| compound | symmetry | functional | theoretical Eg^dir [eV] | theoretical band gap with SOC [eV] | theoretical minimum vertical band gap in the presence of SOC [eV] |
|---|---|---|---|---|---|
| Fr6Te2Se | Immm, orthorhombic | r2SCAN+rVV10 | 1.71 | 1.53 | 1.62 |
| HfHSeBr | R3m, rhombohedral | DFT-HSE06 | 3.01 | 2.49 | 2.85 |